{"formula": "NbRu2Pt", "sg": "No. 123", "xc": "HSE06 hybrid DFT", "density of states within about 0.2 eV of the Fermi level [states/eV per atom]": 0.430, "mean Fermi velocity [10⁵ m/s]": 7.331}
{"formula": "La2Pd4Al3Si", "sg": "No. 115", "xc": "rMS-RPBEl", "remark": "doubtful", "density of states within about 0.2 eV of the Fermi level [states/eV per atom]": 0.623}
{"formula": "CO2", "sg": "No. 225", "xc": "DFT (PBEsol)", "density of states within about 0.2 eV of the Fermi level [states/eV per atom]": 0.659, "mean Fermi velocity [10⁵ m/s]": 4.039}
{"formula": "EuSrTi2O6", "sg": "I-42m", "xc": "OFR2", "density of states within about 0.2 eV of the Fermi level [states/eV per atom]": 0.972, "spin polarisation near the Fermi level [%]": 87.83, "largest spin moment on one atom [μB]": 6.253}